compound; space group; system; method; remark; result
P at the coincidence interface of Ir(111) with Si-terminated 3C-SiC(111); -; substituting for Ir 2.8 Å from the interface plane, one solute atom per 0.77 nm², matched at 4:3 surface cells, rotated by 30°, SiC strained by 1.9% and 1.9%; r2SCAN; "not checked against measurements; an idealized interface, with no sites tried inside the SiC"; energy change on moving the solute from a substitutional site in bulk Ir to the segregation site -0.44 eV
rock salt-type AlN:Mg,Zr (25% Mg, 25% Zr, relative to all cations); -; fully relaxed, single Al24Mg12Zr12N48 SQS; r²SCAN+rVV10; -; "effective coordination number around N 5.7; average length of bonds to N 2.125 Å"
aqueous conversion of [Bi(NH3)3(H2O)3]³⁺ (octahedral, singlet) to [Bi(NH3)3(H2O)5]³⁺ (dodecahedral, singlet); -; water in the balanced reaction taken as liquid; ωB97M-V/SMD//B3LYP-D4 with 12 explicit outer waters and a learned potential's vibrations; "not checked against measurements; unsure by about 10 kJ/mol"; standard free energy change ΔG° at 25 °C 6.0 kJ/mol
a free-standing (112) film of 6 cation layers cut from anatase (I41/amd) TiO2; -; with 1 HF taken up on each face per 29 Å² cell; r²SCAN+rVV10; "not checked against measurements; sensitive to the arrangement of H"; "absolute vacuum-level difference between the two surfaces 0.01 eV; IP − IP_bare (each from the bulk valence band edge and averaged over both faces) 0.11 eV"
Si(100)-(2×1), with one NH2 and one H on each dimer, and every NH2 on the same side of the row; -; recoil ejection of SiH from the surface, 1.18 nm² cell, 0 K, initial velocity along the outward normal given to the whole SiH unit, which is anchored by 3 Si-Si bonds and whose Si sits 2.28 Å below the top atom; r²SCAN molecular dynamics; this method missed its lab check on differences between elements' cohesive energies; "threshold recoil energy Eth 9.43 eV; threshold recoil energy divided by the unrelaxed removal energy 1.34"
reaction Cu(acac)2* → Cu(acac)* + acac* on Al-terminated θ-CuAl2(001) precovered with 1.6 CH3CH(CH2)CH3 per nm²; -; 1.83 nm² cell, acac: acetylacetonate; rev-vdW-DF2; "this method missed its lab check on clean surfaces' barriers; the surface itself rearranges; counts from the reactant's rearranged layer; no saddle, as the path falls straight to the products; the top lies below the separated reactants or products"; maximum energy along the proposed reaction path, relative to the gas-phase reactant -4.43 eV
amorphous InGaZnO4 with a low mass density of 5.24 g cm⁻³; -; "H atom (neighbours In at 1.76 Å (which has 5 O); nearest O at 2.57 and 2.78 Å) at an O vacancy holding two H (charge 0; as two H on metals; the missing O was bonded to 2 Ga and 1 Zn; nearest metals Ga at 1.7 Å, Ga at 1.9 Å, Zn at 3.4 Å, In at 3.9 Å and Ga at 4.1 Å)"; LAK on r²SCAN geometries; "such values missed their lab check, which had only other elements; a learned potential made the glass"; "²H QCC (C_Q) 0.060 MHz; EFG asymmetry parameter η 0.06"
NbCl5 on amorphous HfO2 with 6.7 OH/nm²; -; not dissociated, surface concentration 0.84E14 cm-2; HSE06-D3//r²SCAN+rVV10; "not checked against measurements; one small patch, and a learned potential made the glass; a bond of the surface opens"; adsorption energy (negative if bound) -2.47 eV
aqueous cleavage of the Si-N bond of Si(NHSiH3)2F-NHSiH3 (a cluster model of silicon nitride) by NH2OH (by its O); -; 3 additional explicit H₂O, etchant at 1 mol L⁻¹, associative reaction path; ωB97M-V/SMD//B3LYP-D4; "this method missed its lab check; the change with temperature is unreliable; ωB97M-V's Si-N barriers are far below those from measured etch rates"; "Gibbs free energy barrier at 80 °C (largest rise from the reactants or any preceding minimum) 81.9 kJ/mol; log₁₀(k_TST/s⁻¹) per bond (80 °C, [etchant] = 1 M) 0.7"
one silver atom on an unsupported, defect-free monolayer of 1T-HfS2; -; -; RPBE on r²SCAN+rVV10 geometries; "not checked against measurements; may not be converged"; trans-sheet penetration energy barrier measured from the as-landed position 3.36 eV
SnF4(001); -; reaction SnCl3* + F* + SiCl4(g) → SnCl4* + SiFCl3(g) at a top Sn atom (originally bonded to 6 F), 1.65 nm² cell; HSE06-D3(BJ)//r²SCAN+rVV10; "not checked against measurements; a state may be metastable"; reaction energy for uptake of the ligand -0.24 eV
oxygen atom transfer from adsorbed MoO((CH3)3CN) to the Mo(111) surface leaving adsorbed Mo((CH3)3CN); -; -; RPBE//rev-vdW-DF2; this method puts whole depositions too far uphill; reaction energy relative to isolated adsorbed species, without coadsorbate interactions 0.73 eV
gas-phase reaction La(NHMe)3 → La(NHMe)2 + NHMe; -; -; a collision-limit estimate on PBE0-D3(BJ); not checked against measurements; "log10 of the upper-bound first-order rate constant (s⁻¹) in the high-pressure limit at 200 °C -18.5; log10 of the upper-bound first-order rate constant (s⁻¹) in the high-pressure limit at 300 °C -11.9; log10 of the upper-bound first-order rate constant (s⁻¹) in the high-pressure limit at 400 °C -7.2"
stepped 4H-SiC(0001) surface with bilayer steps, H-terminated except at the reaction site; -; "reaction CH3* + H* → CH2* + H2(g) (elimination from an adsorbed fragment; the group's H leaves with the other site's H, and its C atom bonds to that site) at an atom of a step's edge and a top atom bonded to it (C-CH3 and Si-H), slab model with a 2.62 nm² lateral cell"; r²SCAN+rVV10; not checked against measurements; "energy of reaction to the separated products 2.35 eV; reaction energy, final state = products on the surface before desorption 2.32 eV; energy cost of desorbing the gaseous product from the surface 0.03 eV"
cluster of 3 Rh atoms on the bare GaN(10-10) surface; -; most stable cluster geometry obtained, surface reaction not included; rev-vdW-DF2; the same calculation in r2SCAN+rVV10 missed its lab check; "Eb = [n E_adatom/slab − E_cluster/slab − (n − 1) E_slab]/n 0.93 eV; E_(N−1) + E1 − EN (adsorbed clusters and isolated adatom) 1.16 eV; excess energy per atom relative to the bulk metal 1.76 eV; cluster binding energy per atom with respect to atoms in vacuum (> 0 if bound) 4.35 eV"
TiN; Fm-3m; freestanding NW (wire axis ∥ [100], D = 0.48 nm), 8 atoms per unit cell, composition Ti4N4; r2SCAN; -; "broken-bond fraction of the ideal bulk-truncated structure (bulk bonds ≤ 2.54 Å) 33 %; proportion of under-coordinated atoms in the unrelaxed, as-cut geometry 100 %"
non-crystalline Al2O3 carrying 7.2 fluorine atoms per nm² of surface; -; Al atom (bonded to 2 C, and to F of the surface) of intact adsorbed AlMe3, adsorption density 0.90 nm⁻²; HSE06 ΔSCF on r²SCAN+rVV10 geometries; "not checked against measurements; one small patch, and a learned potential made the glass; the surface is metastable, as it has a lower form; partly dissociated, with a bond stretched by over 18%; at best metastable, as a reacted form is lower; a bond of the surface opens"; XPS chemical shift of Al 2p3/2 with respect to Al bound to 3 C in gaseous trimethylaluminium 1.39 eV
HfF4(100) with one added HfF4 unit; -; reaction Hf* + 4 F* + 2 NH3(g) → HfF4(NH3)2(g) at the added Hf atom (originally bonded to 6 F), 1.52 nm² cell; RPBE//r²SCAN+rVV10; not checked against measurements; overall reaction energy per removed atom -1.36 eV
one Rh atom on unsupported 1T-PtSe2 monolayer with one missing Pt atom; -; -; RPBE on r²SCAN+rVV10 geometries; "the same calculation in r2SCAN+rVV10 missed its lab check; may not be converged"; "transition-state energy relative to the isolated atom, for passage through the sheet -2.42 eV; energy at the through-sheet saddle point with respect to an adatom on the defect-free sheet 0.07 eV"
BH3 adsorbed on the Ru(10-15) surface; -; -; rev-vdW-DF2; this method missed its lab check on binding energies; "harmonic ΔG_ads at 200 °C, 10 Pa -1.82 eV; harmonic ΔG_ads at 300 °C, 10 Pa -1.57 eV; harmonic ΔG_ads at 400 °C, 10 Pa -1.33 eV"
amorphous SiO2 surface with an OH density of 4.1 nm⁻²; -; "reaction O-[C3H9Si]* + Mo(NMe2)4 → O-Mo(NMe2)3* + [C3H9Si]NMe2 (Mo(NMe2)4 = tetrakis(dimethylamido)molybdenum) at a full inhibitor layer of (dimethylamino)trimethylsilane (bound by SiMe3(NMe2) + H* → SiC3H9* + C2H7N; 2.8 per nm²), less one molecule per cell,, 1.45 nm² of surface per supercell"; optB88-vdW//r²SCAN+rVV10; "not checked against measurements; from a constrained structure, not a true saddle; one patch of a glass that a learned potential made; the slab has a lower form"; "energy of the transition state with respect to the separated reactants 1.49 eV; surface reaction barrier starting from the adsorbed state 2.45 eV"
gas-phase reaction SnCl3(NSi2H6) → SnCl3 + NSi2H6; -; NSi2H6: disilylamido; a collision-limit estimate on r²SCAN-D4//PBE0-D3(BJ); not checked against measurements; "log10 of the upper-bound first-order rate constant (s⁻¹) in the high-pressure limit at 200 °C -12.4; log10 of the upper-bound first-order rate constant (s⁻¹) in the high-pressure limit at 300 °C -6.8; log10 of the upper-bound first-order rate constant (s⁻¹) in the high-pressure limit at 400 °C -2.9"
ZrO2; Pca2_1; nitrogen-for-oxygen substitution (NO), substitutional site 4a, first coordination shell 3 × Zr and 1 × O, average site-to-neighbour distance 2.23 Å; r²SCAN with HSE06 band edges; "a charge may not be stable; an unsure finite-size correction; the carriers may be the host's own; the host's gap may be too narrow; this method missed its lab check"; "charge-state transition level (5+/4+) referenced to the VBM 0.28 eV; charge-state transition level (5+/4+) under the CBM 5.21 eV"
post-reaction complex of the ligand exchange Ga(CH3)3 + SiH2Cl2 → Ga(CH3)2Cl + SiH2ClCH3 in the gas phase; -; multiplicity = 1; ωB97M-V//ωB97X-D3(BJ); not checked against measurements; 298 K enthalpy referenced to the isolated reactants -95.6 kJ/mol
amorphous Si3N4 with 4.3 NH2 and 4.3 NH per nm²; -; "reaction [C6H5S]* + Ru(tmm)(CO)3 → [C6H5S]Ru(tmm)(CO)2* + CO (Ru(tmm)(CO)3 = tricarbonyl(trimethylenemethane)ruthenium) at a full inhibitor layer of benzenethiol (bound by PhSH + NH2* → C6H5S* + NH3; 3.4 per nm²), 1.16 nm² cell, gas at 10 Pa"; transition-state theory on optB88-vdW//r²SCAN+rVV10; "not checked against measurements; a higher saddle may lie on the way; an unconfirmed saddle; its edge-sharing tetrahedra may be unusually reactive; one patch of a glass that a learned potential made; the slab has a lower form; with estimated vibrations"; "log10 of the net turnover frequency in s⁻¹ at 150 °C, neglecting competing reactions -29.2; log10 of the net turnover frequency in s⁻¹ at 250 °C, neglecting competing reactions -23.7; log10 of the net turnover frequency in s⁻¹ at 350 °C, neglecting competing reactions -19.9"
bare Ru(0001) vs. methylated a-SiO2 as a SiOCH model (2.8 nm⁻² Si-CH3, 1.4 nm⁻² OH); -; "initial uptake of (benzene)(1,3-cyclohexadiene)ruthenium after the inhibitor (dimethylamino)trimethylsilane (100 Pa; a full layer wherever it stays), precursor gas at 10 Pa"; transition-state theory on r²SCAN+rVV10 (no better than guessing on published processes); "this method missed its lab check on sticking probabilities; first steps on ideal surfaces, not a film's selectivity; one patch of a glass that a learned potential made; the slab may have a lower form; this approach missed its lab check on selectivity; uptake on Ru(0001) may be too high; uptake on SiOCH may be too low"; log10 of the Ru(0001)/SiOCH uptake rate ratio at 150 °C 20.1
PtCu3; Pm-3m; -; r²SCAN+SOC; not checked against measurements; "spin-summed Fermi surface area 34.4 Å⁻²; ⟨vF⟩ 7.61 ×10⁵ m/s; DOS at EF 0.458 states/(eV atom)"
gas-phase reaction In(OiPr)3 + H2S → In(OiPr)2(SH) + iPrOH; -; -; ωB97M-V//PBE0-D3(BJ); not checked against measurements; "reaction enthalpy at 298 K -53.8 kJ/mol; free energy change ΔG for the reaction at 298 K, 1 bar -67 kJ/mol; free energy change ΔG for the reaction at 500 K, 1 bar -77 kJ/mol; free energy change ΔG for the reaction at 700 K, 1 bar -89 kJ/mol"
substitutional Zr_Hf defect at the (010) 180° domain wall of Pca2_1 HfO2; -; sign-flipped tetragonal distortion, zero polar-layer shift, Pbca-like at the wall, q = 0, defect at x = 0, y = 0, z = 0 of the nonpolar parent cell, areal density 1/(53 Å²) on the wall, wall migration with oxygen passing through the plane of cations; HSE06 on r²SCAN+rVV10 geometries; not checked against measurements; "domain-wall step barrier through the defect, easier direction 0.930 eV; migration barrier for the domain-wall step through the defect, harder direction 0.933 eV; highest overall energy barrier for domain-wall motion past the defect in the easier direction 0.934 eV; highest overall energy barrier for domain-wall motion past the defect in the harder direction 0.935 eV; Eb of the pristine domain wall (same wall area) 0.930 eV"
amorphous mixed oxide of indium, gallium and zinc in the atomic proportions 1:1:4; -; "O atom (neighbours Zn at 1.97 Å (which has 3 O), Ga at 1.97 Å (5 O), Zn at 2.03 Å (4 O), In at 2.19 Å (6 O); 2.66 Å from the defect) at an O vacancy holding one H (charge -1; as H on metal; the missing O was bonded to 1 Ga and 2 Zn; nearest metals Zn at 1.6 Å, Zn at 1.7 Å, Zn at 2.1 Å, Zn at 2.2 Å and Zn at 3.3 Å)"; HSE06 on r²SCAN geometries; "such values missed their lab check; a learned potential made the glass; it may ionize in a larger cell; metals trap two of the electrons, and in HSE06 such forms are almost never as stable as charge +1; includes a lasting rearrangement of the glass"; "¹⁷O quadrupolar coupling constant C_Q -2.55 MHz; EFG asymmetry parameter η 0.26"
deprotonation of [Si(OH)4] to [SiO(OH)3]⁻ and H⁺ in aqueous solution; -; -; PBE0-D3(BJ)/SMD//B3LYP-D4 with no outer waters and a literature proton hydration energy; "the same calculation in ωB97M-V/SMD missed its lab check; the method's mean absolute error on like measurements is 4.1 log units"; pK_a at 25 °C 14.9
aqueous-phase reaction in which H2O2 oxidizes the Ge-H bond of a GeH(SiH3)F-H cluster used to model SiGe; -; reactants plus 3 explicit H2O, etchant conc. 1 M, multistep oxidative route; ωB97M-V/SMD//B3LYP-D4; this method missed its lab check; "electronic energy of the reactant complex relative to the isolated reactants -27.1 kJ/mol; ΔE_elec of TS1 (Ge–O formation, 2 H transfers) vs. separated reactants 15.4 kJ/mol; electronic energy of the intermediate (IM, adduct) relative to the separated-reactant asymptote 13.2 kJ/mol; electronic energy of the post-reaction complex with respect to the separated reactants -417.1 kJ/mol"